Calculated properties

We ran HSE06 on the gamma-V<sub>2</sub>CoO<sub>6</sub>(010) surface (space group P-1) (3 O termination above V, from the bulk band edges) and found that its ionization energy is 7.9 eV.

When the thiospinel Sc<sub>2</sub>MnS<sub>4</sub>(111) surface (a half layer of Sc termination above Mn and 3 S, from the bulk band edges) is calculated with r2SCAN, the ionization energy is 5.2 eV.

When the (210) cubic perovskite caesium cadmium fluoride surface (space group Pm-3m) (outermost layer F (out of CdF2), subsurface Cs (out of CsF) and CdF2, from the bulk band edges) is calculated with HSE06, the ionization energy is 8.1 eV.

We ran r²SCAN+U on the (100) facet of barium neodymium molybdenum oxide (Ba<sub>2</sub>NdMoO<sub>6</sub>) (space group P-1) (a half layer of Nd termination above O, from the bulk band edges) (remark: The ionisation energy lies outside the usual range, so it may be wrong; 4f levels left out) and found that its ionization energy is 1.5 eV.

We ran r2SCAN on the ZnErAsO(101) surface (space group P4/nmm) (Er termination above ZnO, from the bulk band edges) (remark: 4f levels left out) and found that its ionization energy is 3.2 eV.

When the (103) facet of copper gallium aluminum selenide (Cu<sub>2</sub>GaAlSe<sub>4</sub>) (space group I-42m) (a half layer of Cu termination above Se and Ga, from the bulk band edges) is calculated with HSE06, the ionization energy is 5.5 eV.

We ran r2SCAN on the (110) surface of PdK2RbF5 (space group P4/mbm) (outermost layer a half layer of Rb2F2, subsurface K, from the bulk band edges) and found that its ionization energy is 5.6 eV.

We ran r²SCAN+U on the 2H-CrCuO<sub>2</sub>(10-10) surface (CuO<sub>2</sub> termination above 2 Cr, from the bulk band edges) and found that its ionization energy is 5.2 eV.

We ran HSE06 on the (103) facet of hafnium zirconium oxide (HfZrO<sub>4</sub>) (space group I4<sub>1</sub>md) (2 O termination above HfZr (out of Hf<sub>3</sub>Zr), 2 O, 2 O and 2 O, from the bulk band edges) and found that its ionization energy is 9.0 eV.

We ran r2SCAN on the HP2-SiS<sub>2</sub>(100) surface (2 S termination above Si, from the bulk band edges) and found that its ionization energy is 7.2 eV.

When the Sr<sub>2</sub>NiP<sub>2</sub>O<sub>8</sub>(010) surface (space group P2<sub>1</sub>/c) (Sr termination above O, from the bulk band edges) is calculated with HSE06, the ionization energy is 6.3 eV.

We ran r²SCAN+rVV10 on the (101) surface of Cs2HgO2 (space group I4/mmm) (ending in Cs over O, from the bulk band edges) and found that its ionization energy is 3.2 eV.

When the (001) facet of zirconium molybdenum oxide (ZrMo<sub>2</sub>O<sub>8</sub>) (space group C2/c) (O termination above O and O, from the bulk band edges) is calculated with HSE06, the ionization energy is 9.2 eV.

When the C<sub>7</sub>H<sub>12</sub>Li<sub>2</sub>O<sub>11</sub>S(1-10) surface (space group P-1) (O termination above H, from the bulk band edges) is calculated with r²SCAN+rVV10, the ionization energy is 6.0 eV.

When the Bi<sub>2</sub>OS<sub>2</sub>(010) surface (space group Cmc2<sub>1</sub>) (S termination above Bi, from the bulk band edges) is calculated with r2SCAN, the ionization energy is 4.9 eV.

When the (101) facet of magnesium aluminum fluoride (MgAlF<sub>5</sub>) (space group Immm) (a half layer of AlF<sub>2</sub> termination above F, from the bulk band edges) is calculated with r2SCAN, the ionization energy is 9.7 eV.

When the (100) surface of Ba2MgUO6 (space group Fm-3m) (ending in half a plane of Ba2O2 over MgUO4, from the bulk band edges) is calculated with r2SCAN, the ionization energy is 4.2 eV.

We ran r2SCAN on the (20-1) facet of strontium copper hafnium sulfide (Sr<sub>2</sub>Cu<sub>2</sub>HfS<sub>5</sub>) (space group C2/m) (a half layer of HfS<sub>2</sub> termination above Cu, from the bulk band edges) and found that its ionization energy is 5.5 eV.

We ran HSE06 on the P(0001) surface (space group P-3m1) (P termination above P, from the bulk band edges) and found that its ionization energy is 5.3 eV.

When the (001) surface of CsMn2V2O7Cl (space group Pma2) (ending in Cs over 2 O, from the bulk band edges) is calculated with HSE06, the ionization energy is 4.0 eV.

We ran HSE06 on the rutile NiF<sub>2</sub>(110) surface (F termination above Ni<sub>2</sub>F<sub>2</sub>, from the bulk band edges) and found that its ionization energy is 9.5 eV.

We ran r²SCAN+rVV10 on the In<sub>2</sub>TeS<sub>4</sub>(101) surface (space group I4/m) (S termination above In, S and Te, from the bulk band edges) and found that its ionization energy is 6.1 eV.

We ran r²SCAN+U on the (010) surface of FePO4 (space group Cmcm) (ending in half a plane of Fe over 2 O, from the bulk band edges) and found that its ionization energy is 9.0 eV.

We ran HSE06 on the (10-12) surface of MgBe2N2 (space group P-3m1) (ending in half a plane of Mg over Be, from the bulk band edges) and found that its ionization energy is 4.0 eV.